First-principles data

With PBEsol, we obtain for Cd$_{5}$PbS$_{3}$Se$_{3}$ (P3m1) an electron effective mass of 0.20 m_e.
Calculations on phenanthrene (C$_{14}$H$_{10}$) with r2SCAN+D3(BJ) (remark: doubtful) yield an electron effective mass of 2.81 m_e.
Calculations on KZnCoH$_{6}$ (P312) (at 5 GPa) with PBEsol yield an electron effective mass of 1.25 m_e.
With r2SCAN, we obtain for Zn$_{2}$MgWO$_{6}$ (P2$_{1}$/c) (remark: doubtful) an electron effective mass of 1.11 m_e.
Calculations on Mg$_{2}$YSbO$_{6}$ (R3) with LAK yield an electron effective mass of 0.45 m_e.
With rev-vdW-DF2, we obtain for GeP$_{4}$S$_{7}$ (P$\bar{3}$m1) an electron effective mass of 0.25 m_e.
Calculations on TlH$_{2}$N (P2$_{1}$/m) (biaxially strained by +1.5% in the (001) plane) with rev-vdW-DF2 (remark: doubtful: a label or description may not fit the structure that was computed) yield an electron effective mass of 0.35 m_e.
Calculations on MgSc$_{2}$HfO$_{6}$ (P$\bar{6}$m2) with vdW-DF-cx yield an electron effective mass of 0.66 m_e.
With PBEsol, we obtain for Ba$_{5}$MgTe$_{5}$S (Cm) (remark: doubtful) an electron effective mass of 0.40 m_e.
With r2SCAN, we obtain for Li$_{2}$SrGeSe$_{4}$ (I$\bar{4}$2m) (at 1 GPa) an electron effective mass of 0.38 m_e.
With SCAN, we obtain for TiGeO$_{4}$ (P$\bar{4}$m2) (constrained to the HfGeO$_{4}$ lattice) an electron effective mass of 0.33 m_e.
With r2SCAN+D3(BJ)+SOC, we obtain for C$_{5}$H$_{7}$Br$_{2}$N$_{5}$ (Pnma) an electron effective mass of 2.43 m_e.
Calculations on PbZnTe$_{2}$ (R3m) (+2% (0001) biaxial strain, out-of-plane dimension fixed) with rSCAN yield an electron effective mass of 0.17 m_e.
With mBJ, we obtain for Ca$_{3}$SnO$_{5}$ (I4/mcm) an electron effective mass of 0.58 m_e.
Calculations on RuBi$_{4}$Cl$_{2}$ (I4/m) with rev-vdW-DF2 yield an electron effective mass of 0.83 m_e.
With PBEsol, we obtain for ordered Ba$_{0.8}$Sr$_{0.2}$O (I4/m) (remark: doubtful) an electron effective mass of 0.51 m_e.
Calculations on CaMg$_{2}$CdTe$_{3}$Se (Cmcm) with r2SCAN yield an electron effective mass of 0.25 m_e.
Calculations on monoclinic ZrO$_{2}$ (P2$_{1}$/c) (shear strain of +4.5% between the [010] and [100] directions) with HSE06 (remark: doubtful: the k-points may have missed a band edge, or a crossing of bands) yield an electron effective mass of 1.92 m_e.
With rev-vdW-DF2, we obtain for Ca2Al2S5 (P-3m1) (on the lattice of Ca2Al2Se5) an electron effective mass of 0.29 m_e.
Calculations on C$_{2}$H$_{9}$N$_{4}$Te$_{4}$P (Cc) (at 2.5 GPa) with rVV10 yield an electron effective mass of 0.77 m_e.
Calculations on ordered MgGe$_{0.5}$Sn$_{1.5}$O$_{3}$ (Cm) with r2SCAN yield an electron effective mass of 0.76 m_e.
Calculations on pyrite-type PtN$_{2}$ (biaxially strained by -0.5% in the (111) plane) with N12 yield an electron effective mass of 0.65 m_e.
With PBEsol, we obtain for ordered Cs$_{0.5}$K$_{0.5}$O (C2/c) an electron effective mass of 0.95 m_e.
Calculations on wolframite-type GaTaO$_{4}$ (+2% (010) biaxial strain, out-of-plane dimension fixed) with PBEsol yield an electron effective mass of 0.92 m_e.
With r2SCAN, we obtain for GdVO$_{4}$ (I4$_{1}$/amd) (+1% [110] uniaxial strain) an electron effective mass of 1.09 m_e.
Calculations on ordered In$_{0.5}$Al$_{1.5}$S$_{0.5}$Te$_{2.5}$ (Cm) (at 3 GPa) with rVV10 (remark: doubtful) yield an electron effective mass of 0.23 m_e.
With PBEsol, we obtain for BaTeBr$_{6}$ (C2/m) an electron effective mass of 0.27 m_e.
Calculations on PtN2O2 (R-3m) with vdW-DF-cx yield an electron effective mass of 2.72 m_e.
With r2SCAN, we obtain for ordered Mg$_{0.5}$Cd$_{0.5}$S$_{0.5}$Se$_{0.25}$Te$_{0.25}$ (Amm2) an electron effective mass of 0.20 m_e.
With PBEsol, we obtain for tetragonal scheelite BiVO$_{4}$ (I4$_{1}$/a) an electron effective mass of 1.05 m_e.
With mBJ, we obtain for Ta$_{4}$Ir$_{5}$As$_{5}$ (I$\bar{4}$) an electron effective mass of 0.34 m_e.
Calculations on CO2 (Pbcn) (at 4.5 GPa) with PBEsol+D3(BJ) yield an electron effective mass of 0.80 m_e.